DFT results

* monoclinic In3Ga3P2Sb4 [Cm, No. 8], (001) in-plane biaxial strain of +3%: PBEsol maximum distance from P to its first-shell neighbors 2.688 Å, out-of-plane strain normal to (001) -1.737 %
* AgPSe [Pnma], -0.8% biaxial strain in the (001) plane: r²SCAN maximum distance from P to its first-shell neighbors 2.398 Å, out-of-plane strain normal to (001) 0.876 %